Q: What does r²SCAN give for Mg2IrAl3 (space group P63/mmc, #194)?
A: The density of states within about 0.4 eV of the Fermi energy is 0.373 states/eV per atom.